Task: estimate the DFT-PBEsol result for Mg₄Zr₄ZnCd (space group Cmmm, #65).
Answer: bulk modulus 69 GPa

In the lab, PbZrO3 (orthorhombic perovskite, Pbam) shows a bulk modulus of 154 GPa.
Q: What does MACE-MPA-0 (machine-learned potential) give for rhombohedral PbZrO₃ (space group R3c, #161)?
A: The bulk modulus is 78 GPa.

Q: What does optB88-vdW give for KLiNb₂O₆ (space group R3, #146)?
A: The bulk modulus is 48 GPa.

Task: estimate the SevenNet-l3i5 (machine-learned potential) result for ordered TaW₀.₂Mo₀.₈ (space group P4/mmm, #123).
Answer: bulk modulus 238 GPa

Q: What does PET-OMAD-S (machine-learned potential) give for VMo₄Ir₅ (space group P4/mmm, #123)?
A: The bulk modulus is 302 GPa.

Q: What does DFT-PBEsol give for LiCaMgSiN₃ (space group C2/m, #12)?
A: The bulk modulus is 106 GPa.

Q: What does PET-MAD-S 1.6 (machine-learned potential) give for Ba₄Sr₄Si₃Ge (space group P4̄3m, #215)?
A: The bulk modulus is 28 GPa.

Task: estimate the DFT-PBEsol result for Cu₂Fe₂Co₂Sn₃Ge (space group Pmm2, #25).
Answer: bulk modulus 139 GPa

Q: What does PET-OMat-S (machine-learned potential) give for ZrCo₄P₂ (space group P4₂/mnm, #136)?
A: The bulk modulus is 211 GPa.

Task: estimate the PET-OMat-S+D3(BJ) (machine-learned potential) result for ordered Cs₀.₆₂₅Na₀.₃₇₅Te (space group Cm, #8).
Answer: bulk modulus 14 GPa

Task: estimate the PET-OMAD-S (machine-learned potential) result for K4Li2AlGaP4 (space group I222).
Answer: bulk modulus 29 GPa

Q: What does DFT-PBEsol give for HfMoO4 (space group I41/amd)?
A: The bulk modulus is 277 GPa.

Task: estimate the DFT-PBEsol result for CsHgBiF₆ (space group P312, #149).
Answer: bulk modulus 21 GPa

Task: estimate the Stillinger-Weber (force field) result for Zn5Cd3S2Se4Te2 (space group Cm).
Answer: bulk modulus 68 GPa

Q: What does DFT-PBEsol give for Ir₃PtGa₄ (space group P4/mmm, #123)?
A: The bulk modulus is 228 GPa.

Q: What does DFT-PBEsol give for Fe₂Co₃PdPt (space group Cm, #8)?
A: The bulk modulus is 223 GPa.